Calculated properties

HSE06 hybrid DFT run on wurtzite GaN (space group P63mc, hexagonal), Al-vacancy pair (Al_Ga–Va_Ga), charge 0, spin 3/2, about Cs symmetry, nucleus: Ga with 4 N at 1.92 to 1.96 Å, 1.92 Å from the atom with the most spin, mean of 2 alike, the higher in isotropic coupling's size of 2 such (remark: the isotropic part lacks core polarization) finished: ⁶⁹Ga principal hyperfine coupling constant (smallest in magnitude) = -30.9 MHz, middle principal value of A(⁶⁹Ga) by magnitude = -31.6 MHz, ⁶⁹Ga A-tensor eigenvalue of largest magnitude = -32.4 MHz
ωB97M-V//ωB97X-D3(BJ) run on Co(SiCl3)(CO)(g) dissociating to Co(SiCl3)(g) and CO(g) (remark: not checked against measurements) finished: ΔE_diss(0 K) = 1.27 eV
optB88-vdW//r2SCAN+rVV10 run on non-crystalline SiO2 with 4.1 surface OH groups per square nanometer, reaction O-H* + Mo(NtBu)2(NMe2)2 → O-Mo(NtBu)2(NMe2)* + HNMe2 (Mo(NtBu)2(NMe2)2 = bis(tert-butylimido)bis(dimethylamido)molybdenum) at a full inhibitor layer of bis(dimethylamino)dimethylsilane (bound by SiMe2(NMe2)2 + H* → SiC4H12N* + C2H7N; 2.1 per nm²), A = 1.45 nm² per cell (remark: not checked against measurements; one patch of a glass that a learned potential made; the slab has a lower form) finished: reaction energy to the adsorbed products, relative to the separated reactants = -0.58 eV, ΔE_r for non-interacting reactants going to non-interacting products = 0.04 eV
optB88-vdW//rev-vdW-DF2 run on scission of surface-bound SiCl(CH3)3 into surface-bound SiCl(CH3)2 and CH3 on Mo(110) (remark: the same calculation in rev-vdW-DF2 missed its lab check; the path may rise further; only an estimate, as no saddle converged; a reactant or product has no intact minimum; further bonds break past the saddle) finished: intrinsic activation energy of the surface step, from the adsorbed reactant = 0.48 eV, E_TS relative to the gas-phase reactant = -0.28 eV
r2SCAN ΔSCF on r2SCAN+rVV10 geometries run on pristine C54 TiSi2(001), surface Ti atom (bonded to 8 Si, and to F of the adsorbate; 0.1 Å above the adsorbate-free surface's top heavy atom; one of 2 alike) beside reacted hexafluorobutadiene (split into C4F3 (on Si and Ti) and 3 × F (on Ti)), 0.64 nm⁻² coverage (remark: its lab check passed, but had no case like this; the thin slab distorts; the surface is metastable, as it has a lower form; other products may be lower) finished: Ti 2p3/2 chemical shift referenced to the substrate's own Ti 2p3/2 line = 1.11 eV, Ti 2p3/2 initial-state shift vs. the substrate line = 1.31 eV, final-state (screening) contribution to the Ti 2p3/2 binding energy shift from the substrate line = -0.20 eV
DD-r2SCAN run on β-Ga2O3 (space group C2/m), Ag on Ga's site, in its lowest form at each charge (remark: not checked against measurements) finished: V_rel (q = +1, E_F = VBM) = 4.5 Å^3, defect relaxation volume in charge state +1 at E_F = E_CBM = 11.7 Å^3
r2SCAN meta-GGA run on SiC (space group P63mc, hexagonal), substitutional B on the C site at the C-core 30° Shockley partial in the basal plane, 4H polytype, Burgers vector 1/3⟨1-100⟩, line along ⟨11-20⟩, glide plane (0001), core structure: glide set, with its core atoms paired along the line, one defect per 12.3 Å of line finished: nearest-neighbor distance of B in bulk, q = -1 = 1.91 Å, Löwdin partial charge of B in the bulk for the -1 charge state = -1.15 e
HSE06-D3(BJ)//r2SCAN+rVV10 run on amorphous WO3 with 4.1 OH per nm² (a model of tungsten's native oxide), reaction Hacac → acac* + H* (by O-H scission; Hacac = acetylacetone (enol)), 1.46 nm² cell (remark: r2SCAN+rVV10 missed its lab check on barriers; from a constrained structure, not a true saddle; one patch of a glass that a learned potential made) finished: reaction barrier from the adsorbed state = 0.84 eV, E_TS − E(separated reactants) = -0.23 eV
transition-state theory on r2SCAN+rVV10 run on clean W(110) surface, AlCl3 adsorbed on a full inhibitor layer of aniline (bound by aniline → C6H6N* + ½ H2; 2.0 per nm²), less one molecule per cell,, 1.48 nm² surface unit cell, gas-phase pressure of 10 Pa (remark: not checked against measurements; with estimated vibrations) finished: log₁₀ of the equilibrium fractional surface coverage of the undissociated molecule at 250 °C, reactions excluded = 0.0
r2SCAN+rVV10 run on a free-standing (011) film of 8 cation layers cut from monoclinic (P21/c) HfO2, with 3 × (O replaced by NH) on each face per 37 Å² cell (remark: not checked against measurements) finished: cation interlayer distance d_1,2, counted from the surface and averaged over the two sides of the slab = 1.353 Å, cation interlayer distance d_2,3, counted from the surface and averaged over the two sides of the slab = 2.170 Å, cation interlayer distance d_3,4, counted from the surface and averaged over the two sides of the slab = 1.517 Å, cation interlayer distance d_4,5, counted from the surface and averaged over the two sides of the slab = 2.146 Å
r2SCAN+rVV10 run on hydroxylated anatase TiO2(001) surface with 4.7 terminal OH per square nanometre, etch step *Ti + *OH + HBr(g) → *Ti-Br + H2O(g) (HBr turning OH into H2O), surface area of 1.28 nm² per cell (remark: not checked against measurements) finished: adsorption energy of the unreacted molecule (negative = exothermic) = -0.44 eV, energy change of reaction, separated reactants to products after desorption = 1.06 eV, reaction energy from the separated reactants to the adsorbed products, before desorption = -0.73 eV
ωB97M-V//ωB97X-D3(BJ) run on gaseous Ir(N2), name: (dinitrogen)iridium (remark: not checked against measurements; unsure, as CCSD(T) disagrees; includes a large, rough spin-orbit shift; a ground state's spin is unsure) finished: adiabatic electron affinity (AEA) = 0.75 eV, vertical detachment energy (VDE) of the anion = 0.84 eV
HSE06 on r2SCAN geometries run on amorphous In-Ga-Zn-O (In:Ga:Zn = 4:1:1), O atom (neighbours In at 2.12 Å (which has 5 O), In at 2.20 Å (5 O), In at 2.20 Å (6 O), In at 2.22 Å (6 O); 3.11 Å from the defect) at an O vacancy (charge +1; the missing O was bonded to 4 In; nearest metals In at 2.2 Å, In at 2.3 Å, In at 2.5 Å, In at 2.7 Å and Ga at 3.3 Å) (remark: not checked against measurements; a learned potential made the glass; it may ionize in a larger cell; this form is never the stable one in HSE06) finished: Fermi contact coupling A_iso of ¹⁷O = -87.0 MHz, smallest-magnitude principal value of the ¹⁷O hyperfine tensor = -75.0 MHz, ¹⁷O hyperfine principal value (intermediate in magnitude) = -76.0 MHz, ¹⁷O hyperfine principal value (largest in magnitude) = -109 MHz
PBE0-D3(BJ)//ωB97X-D3(BJ) run on gas-phase dissociative ionization e⁻ + Sn(SMe)4 → Sn(SMe)3 + SMe⁺ + 2 e⁻ (remark: not checked against measurements) finished: reaction threshold energy from thermochemistry at 0 K = 11.84 eV
PBEsol on rescaled r2SCAN geometries run on Ir (space group Fm-3m, cubic), freestanding (111) thin film (t = 4 nm), 18 monolayers, 300 K, transport along [10-1] (remark: not checked against measurements; a lower magnetic state may have been missed) finished: ballistic conductance per unit width at E − E_F = -0.2 eV = 89.6 G₀/nm, ballistic conductance per unit width at E − E_F = -0.1 eV = 90.9 G₀/nm, ballistic conductance per unit width at E − E_F = +0.1 eV = 89.5 G₀/nm, ballistic conductance per unit width at E − E_F = +0.2 eV = 90.3 G₀/nm
HSE06 hybrid DFT run on HfZrO4 (space group P-1), P on Hf's site, an ordered alloy, with the pure elements as reservoirs (remark: a hybrid suits this metal reservoir poorly; not checked against measurements) finished: formation energy for E_F in the middle of the band gap = 6.28 eV, preferred defect charge q with the electron chemical potential at mid-gap = 1 e, charge-state +1 formation energy (E_F at the VB maximum) = 3.55 eV, charge-state -1 formation energy (E_F at the VB maximum) = 10.11 eV